Computed values

TeSe$_{3}$ (Im$\bar{3}$m)
functional: DFT (PBEsol)
remark: doubtful
alloy formation energy referenced to the Pm$\bar{3}$m phases of tellurium and selenium: -18.71 meV/atom

La2FeCoSi2 (P-4m2), neutral Fe-on-Si antisite, 24-atom cell, from the pure elements
functional: DFT (PBE)
formation enthalpy: 2.71 eV

CdCoCl4 (C2/m)
functional: rev-vdW-DF2
magnetic moment per atom: 0.50 μB per atom

HfTi2N3 (Immm)
functional: DFT (PBE)
mean density of states in a window of roughly ±0.2 eV centred on E$_{F}$: 0.424 states/eV per atom